Calculated properties

Calculations on In2Ir (No. 70) with DFT-r2SCAN yield a ρ of 11.69 g cm⁻³, an energy relative to the most stable decomposition products of 29 meV atom⁻¹, an atomization energy per atom of 4.23 eV per atom and a density of states at the Fermi level of 0.49 per eV per atom.
Calculations on the point defect H_i in Mg7Sc (No. 215) with DFT-r2SCAN yield a single-atom hydrogen binding energy in the host of 1.08 eV, a ΔV_rel(H_i) of 1.0 Å³ and a M_tot(host cell + one H atom) − M_tot(host cell) of 0.00 μ_B.
Calculations on the (312) surface of NbMo7 (P4/mmm) with DFT-r2SCAN yield an E_vac − EF of 4.0 eV.
With DFT-r2SCAN, we obtain for Ni8O7 (No. 11) a largest local moment of 1.57 μ_B, a saturation magnetic polarisation Js of 0.00 T, a magnitude of the spin polarization at the Fermi level of 0.00 % and a FM stabilisation energy against the most favourable competing order of -146 meV per magnetic atom.
Calculations on Sn4Ir4Ho3Na2Si6 (No. 127) (face: (0 0 1)) with PBEsol, with faces that a learned potential relaxed and DFT didn't yield an energy of formation of a 5 nm nanocrystal based on surface slabs optimised with an ML potential instead of DFT of -0.333 eV per atom.
With GW (G0W0 from r²SCAN), we obtain for Ta2Ti2O9 (No. 15) (start: r²SCAN) a calculated energy band gap of 4.0 eV.
With DFT-r2SCAN, we obtain for Al4ScRbCTeSe5 (No. 8) a shear modulus of 33 GPa and a Young's modulus of 85 GPa.
Calculations on CaLaAlHfO6 (Pc) with DFT-HSE06 yield a calculated energy band gap of 6.4 eV.
With r²SCAN+rVV10, we obtain for InSbSe3 (No. 62) a K0 of 30 GPa.
Calculations on BaZnSe2 (Pnma) with DFT-r2SCAN yield an atomic volume of 28 Å^3/atom.
Calculations on La2SiO4Te (No. 57) with DFT-r2SCAN yield a r2SCAN electronic dielectric constant of 5.53.
Calculations on the (001) surface of RuCo (No. 51) with RPBE yield an E_surf of 2.3 J/m^2.